Calculated properties

| Crystal | Symmetry | Case | Theory | Enthalpy of formation [eV atom⁻¹] |
|---|---|---|---|---|
| CdSn0.75Si0.25As2 | I-42d | configurationally random alloy | r2SCAN+rVV10 | -0.2 |